Simulation summary

r2SCAN on HSE06 geometries run on diamond (carbon), indium substitutional (In_C), charge 0, spin 1/2, about C3v symmetry, nucleus: C with 4 C at 1.52 to 1.55 Å, 2.27 Å from the atom with the most spin, mean of 3 alike finished: atomic spin population (Voronoi partitioning) = 0.042 electrons
DFT-HSE06 run on zinc-blende gallium monoarsenide, antisite gallium on the arsenic sublattice complexed with nitrogen replacing arsenic (Ga_As–N_As), charge +1, spin 1/2, about C1 symmetry, nucleus: Ga with 1 N at 2.03 Å, 1 Ga at 2.46 Å and 2 As at 2.54 to 2.58 Å, 2.46 Å from the atom with the most spin finished: atomic spin population (Voronoi partitioning) = 0.041 electrons, s contribution to the site's PAW-sphere spin magnetisation = 0.003 electrons, atomic p spin population ρp (PAW sphere) = 0.030 electrons, d-projected spin magnetization within the atom's PAW sphere = 0.006 electrons
DFT-HSE06 run on hafnium zirconate (HfZrO4) (Pc), silver replacing hafnium (Ag_Hf), polar orthorhombic phase, Hf and Zr in alternate (001) planes, charge +1, spin 1, about C1 symmetry, nucleus: Ag with 5 O at 1.98 to 2.52 Å, part of the defect, 2.52 Å from the atom with the most spin (remark: a lower, rearranged state exists) finished: atomic spin population (Voronoi partitioning) = 0.065 electrons, s contribution to the site's PAW-sphere spin magnetisation = -0.002 electrons, atomic p spin population ρp (PAW sphere) = -0.001 electrons, d-projected spin magnetization within the atom's PAW sphere = 0.069 electrons, f-orbital spin population in the atom's PAW sphere = 0.001 electrons
DD-PBE0 on HSE06 geometries run on monoclinic hafnium dioxide (P2_1/c), aluminum replacing hafnium complexed with titanium replacing hafnium (Al_Hf–Ti_Hf), charge 0, spin 1/2, about C1 symmetry, nucleus: Hf with 7 O at 2.04 to 2.26 Å, 3.65 Å from the atom with the most spin (remark: a lower, rearranged state exists) finished: atomic spin population (Voronoi partitioning) = -0.001 electrons
r2SCAN on HSE06 geometries run on indium gallium zinc oxide (InGaZnO4) (P2/m), tungsten replacing indium complexed with antisite zinc on the gallium sublattice (W_In–Zn_Ga), Ga and Zn ordered in rows, charge 0, spin 1, on the In site with 6 O at a mean 2.19 Å, about Cs symmetry, nucleus: W with 6 O at 2.02 to 2.14 Å, part of the defect and with the most spin (remark: sensitive to the k-mesh) finished: atomic spin population (Voronoi partitioning) = 1.475 electrons
r2SCAN on HSE06 geometries run on zirconium(IV) silicate (ZrSiO4) (I4_1/amd), fluorine replacing oxygen complexed with nitrogen replacing oxygen (F_O–N_O), charge +1, spin 1/2, about Cs symmetry, nucleus: Si with 3 O at 1.62 to 1.63 Å and 1 N at 1.74 Å, 1.74 Å from the atom with the most spin finished: atomic spin population (Voronoi partitioning) = 0.010 electrons
DFT-HSE06 run on diamond cubic Si (Fd-3m), Ga on Si's site next to interstitial Cr, charge 0, spin 5/2, about C3v symmetry, nucleus: Si with 4 Si at 2.32 to 2.42 Å and 1 Cr at 2.50 Å, 2.5 Å from the atom with the most spin, mean of 3 alike finished: atomic spin population (Voronoi partitioning) = 0.088 electrons, s contribution to the site's PAW-sphere spin magnetisation = -0.005 electrons, atomic p spin population ρp (PAW sphere) = 0.014 electrons, d-projected spin magnetization within the atom's PAW sphere = 0.010 electrons
PBEsol on HSE06 geometries run on 4H-carborundum, phosphorus replacing silicon complexed with vanadium replacing silicon, 4H polytype, charge +1, spin 1/2, on the quasi-cubic site of Si and the quasi-cubic site of Si, about C1 symmetry, nucleus: Si with 4 C at 1.88 to 1.89 Å, 3.06 Å from the atom with the most spin finished: atomic spin population (Voronoi partitioning) = 0.010 electrons
DD-PBE0 on HSE06 geometries run on m-zirconium oxide, tungsten replacing zirconium (W_Zr), charge +1, spin 1/2, about C1 symmetry, nucleus: Zr with 7 O at 2.05 to 2.27 Å, 3.44 Å from the atom with the most spin finished: atomic spin population (Voronoi partitioning) = 0.007 electrons
r2SCAN on HSE06 geometries run on rutile tin(IV) oxide (P4_2/mnm), aluminum replacing tin complexed with fluorine replacing oxygen (Al_Sn–F_O), charge +1, spin 1/2, about Cs symmetry, nucleus: Sn with 6 O at 2.05 to 2.11 Å, 4.62 Å from the atom with the most spin, mean of 2 alike finished: atomic spin population (Voronoi partitioning) = 0.000 electrons
DFT-HSE06 run on 3C-gallium monophosphide, silicon replacing gallium complexed with a phosphorus monovacancy (Si_Ga–V_P), charge +1, spin 1/2, about Cs symmetry, nucleus: P with 1 Si at 2.29 Å and 3 Ga at 2.39 Å, 2.29 Å from the atom with the most spin (remark: this charge is never the stable one) finished: atomic spin population (Voronoi partitioning) = 0.039 electrons, s contribution to the site's PAW-sphere spin magnetisation = 0.003 electrons, atomic p spin population ρp (PAW sphere) = 0.017 electrons, d-projected spin magnetization within the atom's PAW sphere = 0.003 electrons
r2SCAN on HSE06 geometries run on hexagonal lanthanum(III) oxide, iron replacing lanthanum (Fe_La), charge +1, spin 3, about Cs symmetry, nucleus: Fe with 4 O at 1.90 to 1.92 Å, part of the defect and with the most spin finished: atomic spin population (Voronoi partitioning) = 4.061 electrons
DD-PBE0 on HSE06 geometries run on w-aluminium nitride, germanium replacing aluminum complexed with silicon replacing aluminum (Ge_Al–Si_Al), charge +1, spin 1/2, about Cs symmetry, nucleus: Al with 4 N at 1.88 to 1.90 Å, 3.16 Å from the atom with the most spin, mean of 2 alike (remark: this charge is never the stable one) finished: atomic spin population (Voronoi partitioning) = 0.008 electrons
DD-PBE0 on HSE06 geometries run on beta-trisilicon tetranitride, palladium replacing silicon (Pd_Si), charge 0, spin 1, about C1 symmetry, nucleus: Si with 4 N at 1.68 to 1.74 Å, 3.07 Å from the atom with the most spin (remark: the ground state is unsure) finished: atomic spin population (Voronoi partitioning) = 0.011 electrons
DFT-HSE06 run on sinoite (disilicon dinitride oxide), bismuth replacing silicon (Bi_Si), charge -2, spin 1/2, about C1 symmetry, nucleus: Si with 1 O at 1.63 Å and 3 N at 1.64 to 1.79 Å, 2.95 Å from the atom with the most spin (remark: this charge is never the stable one) finished: atomic spin population (Voronoi partitioning) = 0.008 electrons, s contribution to the site's PAW-sphere spin magnetisation = -0.001 electrons, atomic p spin population ρp (PAW sphere) = -0.003 electrons
DD-PBE0 on HSE06 geometries run on HfSiO4 (I41/amd), La on Hf's site, charge 0, spin 1/2, about C1 symmetry, nucleus: Si with 4 O at 1.61 to 1.66 Å, 2.85 Å from the atom with the most spin (remark: the defect's images may have set the spin's place) finished: atomic spin population (Voronoi partitioning) = -0.004 electrons
DD-PBE0 on HSE06 geometries run on low quartz (silicon(IV) oxide), gallium replacing silicon complexed with tin replacing silicon (Ga_Si–Sn_Si), charge 0, spin 1/2, about C1 symmetry, nucleus: Si with 4 O at 1.60 to 1.62 Å, 3.79 Å from the atom with the most spin finished: atomic spin population (Voronoi partitioning) = 0.000 electrons
DFT-HSE06 run on cubic Y2O3 (Ia-3), vacancy of Y next to interstitial H, charge -1, spin 1/2, on the Y site with 6 O at a mean 2.28 Å, about C1 symmetry, nucleus: Y with 6 O at 2.21 to 2.35 Å, 2.34 Å from the atom with the most spin (remark: this charge is never the stable one) finished: atomic spin population (Voronoi partitioning) = -0.007 electrons, s contribution to the site's PAW-sphere spin magnetisation = -0.001 electrons, atomic p spin population ρp (PAW sphere) = -0.005 electrons, d-projected spin magnetization within the atom's PAW sphere = -0.009 electrons
PBEsol on HSE06 geometries run on anatase titanium(IV) oxide (I4_1/amd), cobalt replacing titanium (Co_Ti), charge +2, spin 3/2, about C1 symmetry, nucleus: Co with 6 O at 1.76 to 1.93 Å, part of the defect and with the most spin (remark: a lower, rearranged state exists; another electronic state than HSE06's) finished: atomic spin population (Voronoi partitioning) = 1.125 electrons
r2SCAN on HSE06 geometries run on wurtzite GaN (P63mc), Cd on Ga's site next to Zn on Ga's site, charge -1, spin 1/2, about C1 symmetry, nucleus: N with 3 Ga at 1.92 to 1.93 Å and 1 Zn at 2.02 Å, 3.07 Å from the atom with the most spin finished: atomic spin population (Voronoi partitioning) = 0.127 electrons
DD-PBE0 on HSE06 geometries run on zinc-blende SiGe, mercury replacing silicon (Hg_Si), an ordered alloy, charge -1, spin 1/2, about Cs symmetry, nucleus: Ge with 4 Si at 2.40 to 2.41 Å, 3.82 Å from the atom with the most spin, mean of 2 alike (remark: sensitive to the k-mesh) finished: atomic spin population (Voronoi partitioning) = 0.031 electrons
DFT-HSE06 run on sapphire (aluminium oxide), rhenium replacing aluminum (Re_Al), charge +1, spin 3/2, about C3 symmetry, nucleus: Re with 6 O at 1.98 to 2.02 Å, part of the defect and with the most spin finished: atomic spin population (Voronoi partitioning) = 2.267 electrons, s contribution to the site's PAW-sphere spin magnetisation = 0.023 electrons, atomic p spin population ρp (PAW sphere) = 0.027 electrons, d-projected spin magnetization within the atom's PAW sphere = 2.336 electrons
DD-PBE0 on HSE06 geometries run on diamond-cubic germanium, cadmium substitutional (Cd_Ge), at the measured lattice, charge -1, spin 1/2, about Cs symmetry, nucleus: Ge with 4 Ge at 2.44 to 2.46 Å, 6.25 Å from the atom with the most spin, mean of 2 alike (remark: probably depends on the cell's size; sensitive to the k-mesh) finished: atomic spin population (Voronoi partitioning) = 0.025 electrons
PBEsol on HSE06 geometries run on β-gallia (C2/m), fluorine replacing oxygen complexed with iron replacing gallium (F_O–Fe_Ga), charge +1, spin 5/2, on the O site with 3 Ga at a mean 1.91 Å and the Ga site with 6 O at a mean 2.00 Å, about C1 symmetry, nucleus: Fe with 5 O at 1.93 to 2.10 Å and 1 F at 2.19 Å, part of the defect and with the most spin finished: atomic spin population (Voronoi partitioning) = 4.052 electrons